With rev-vdW-DF2, we obtain for the reaction ScBr3* + Al* → ScBr2* + AlBr* on Al/Sc-terminated Al3Sc(111) a length of the breaking Sc-Br bond in the transition state of 4.57 Å, a Br-Al bond length in the transition state (forming bond) of 2.36 Å, a magnitude of the TS imaginary frequency with the slab atoms held fixed of 28 cm-1, a net Bader charge of the adsorbate at the transition state of -0.24 e and an E_ZPE(TS) − E_ZPE(IS) of 0.00 eV.